Calculated properties

Crystal, Symmetry, System, Functional, Remark, Result, measured
Cr3Se4, P-1, -1.5% biaxial strain in the (001) plane, HISS, -, maximum atom-resolved spin moment 3.348 Bohr magnetons, "unstrained Cr3Se4 (C2/m): ordered moment = 4 μB (for Cr, 4.2 K, Cr I site)"
Ru2HgP, Cmcm, -, DFT (PBEsol), -, volume per atom 15.2 Å3/atom, -
Mg5NiIn, P4/mmm, -1.5% biaxial strain in the (001) plane, DFT (r2SCAN), -, lattice strain perpendicular to the (001) planes 2.279 %, -
rhombohedral AlBiO3, -, +1.2% uniaxial strain along [11-20], PET-MAD-S 1.6 (machine-learned potential), -, volume per atom 11.1 Å3/atom, -
RuEuC2, Cmcm, -, PBE+U, -, volume per atom 15.4 Å3/atom, -
Pd18V2MgLi3, I4mm, -, DFT (PBEsol), -, net magnetic moment μ 0.00 Bohr magnetons per atom, -
TaMo3S4Te4, Pm, -, r²SCAN+D3(BJ), -, calculated bandgap energy 0.00 eV, -
Hg5Cd2S4Se3, R3m, -, hybrid DFT (HSE06), -, calculated bandgap energy 0.37 eV, -
AcLi2NaP2, P-3m1, "+1.6% uniaxial strain along [0001], other dimensions held", DFT (PBEsol), -, calculated bandgap energy 0.82 eV, -
ScGeBiTe4, -, "sheet, +0.75% biaxial strain in its plane", HSEsol, doubtful, electron affinity (EA) 5.05 eV, -
SnCdPb2S4, R-3m, -, hybrid DFT (HSE06), -, calculated bandgap energy 0.81 eV, -
GaAuClBr3, P1, -, DFT (r2SCAN), -, calculated smallest valence-to-conduction band gap at the same k-point 3.545 eV, -
Pb3MnO8, R-3m, -, rev-vdW-DF2, -, volume per atom 13.2 Å3/atom, -
Sn2AuNi3, P3m1, -, hybrid DFT (HSE06), doubtful: it includes the strain energy of another functional's geometry, configurational energy relative to the ordered P6/mmm structure containing 67% unlike pairs -26.59 meV/atom, -
Ga4AlSb5, Cm, -1.6% biaxial strain in the (11-20) plane, DFT (r2SCAN), -, volume per atom 28.3 Å3/atom, -
magnesium metasilicate post-perovskite, -, +2.4% uniaxial strain along [100], r²SCAN+D3(BJ), -, calculated bandgap energy 5.76 eV, "unstrained MgSiO3 (enstatite, Pbca): band gap = 8.8 eV (300 K, normal-incidence specular reflectance)"
Ni4CoSr, P-6m2, on the lattice of SrPtNi4, DFT (PBEsol), -, net magnetic moment μ 0.59 Bohr magnetons per atom, -
Sr2Ti2P2OF2, I4/mmm, -, SevenNet-l3i5 (machine-learned potential), -, Hill-averaged shear modulus GH 38.25 GPa; aggregate Young's modulus Y (VRH) 98.31 GPa; C11 163.6 GPa; C12 52.86 GPa; C13 47.50 GPa; C33 91.55 GPa, -
LiGaSe2 (lithium gallium selenide), Ibam, -, r²SCAN+D3(BJ), -, lattice constant a 6.284 Å; lattice constant b 9.108 Å; cell length c 6.143 Å; D_calc 4.432 g/cm^3; mean nearest-neighbor separation 2.484 Å, "LiGaSe2 (Pna21): density = 4.24 g/cm³ (single crystal, calculated from X-ray cell)"
SnLiRbF6, P312, -, hybrid DFT (HSE06), doubtful, directionally averaged hole effective mass (harmonic mean) 6.432 m_0, -
Nb5Se2, I4/mmm, -, HSE12, -, calculated bandgap energy 0.00 eV, -
InPd6Ge, I4/mmm, on the lattice of Au6InGe, DFT (PBEsol), -, N(E) within ~0.2 eV of EF 0.690 states/eV per atom, -
BiAuSr, P4/nmm, -, DFT-LDA, -, N(E) within ~0.2 eV of EF 0.208 states/eV per atom, -
In2ZnGeAs4, I-42m, -, DFT (r2SCAN), without LO-TO splitting, ω_max(Γ) 253 cm-1, -